Formula	Space group	Case	Theory	Density of states within about 0.2 eV of the Fermi energy [states/eV per atom]
orthorhombic Pt2LaGe (110)	Pnma, #62	7.7 Å thick film	HSE	0.371